RS-DDH predicts that RbHS (No. 11) ((010) in-plane biaxial strain of -1.5%) has a theoretical band gap of 5.85 eV. LDA predicts that Pt2CuAg5 (No. 139) has a theoretical band gap of 0.00 eV.